CsLiMgS2 (space group I-4m2), neutral Cs vacancy (VCs), 25-atom host supercell, chemical potentials taken from the elemental phases by PET-OMat-S (machine-learned potential) -> defect formation enthalpy ΔH_f 3.0 eV
Ga2Al3BN6 (space group R3) by r2SCAN+D4 -> calculated largest spacing between adjacent energy levels near the Fermi level 3.953 eV, calculated E_gap (HOMO-LUMO) 3.953 eV
TaPt2, (001) surface slab, ~10 Å thick, outermost Pt replaced by Pd by PBEsol -> average nearest-neighbor distance ⟨d_NN⟩ 2.659 Å, vertical height h between the lowest and highest atoms 6.940 Å, d_NN between a substituted site and the rest of the film 2.701 Å
HfZrBiSb, (11-20) surface slab, ~10 Å thick, outermost Bi replaced by Pb by LDA -> density of states within about 0.2 eV of the Fermi energy 0.737 states/eV per atom
RaF2 (space group Fm-3m), (111) surface, 11.0 Å film by r²SCAN -> ionisation energy 7.3 eV
RbKAuAs (space group Ama2), (110) surface, 7.3 Å film by HSE06 -> calculated bandgap energy 0.0 eV
Al2MoO6 (space group P4_2/mnm), (001) surface, 17.1 Å thick layer by WC -> calculated E_g^dir 1.034 eV
SbSI (space group C2/m), As substituting for S, 1 in 12 by HSE06+D3(BJ) (remark: doubtful: it includes the strain energy of another functional's geometry) -> substitution energy E_sub 2.0 eV